First-principles data

r²SCAN+rVV10 on rescaled rev-vdW-DF2 geometries gives atomic Si on the Al(111) surface (2.0 Si atoms/nm², most stable site) (remark: the same calculation in rev-vdW-DF2 missed its lab check on pure metals) an adsorption energy (Si taken from solid Si, negative if exothermic) of 0.74 eV.